Calculated properties

| crystal | system | functional | remark | surface energy per unit area (mean of both faces) [J m⁻²] | ΔE_tot w.r.t. the bulk P21/c phase [meV per cation] | unsigned vacuum potential jump ΔV_vac between opposite faces [eV] |
|---|---|---|---|---|---|---|
| free-standing (011) slab of monoclinic (P21/c) HfO2 with 8 cation layers | in-plane lattice relaxed, with areas as cut, bare | r2SCAN+rVV10 | not checked against measurements | 1.96 | 570.0 | 0.01 |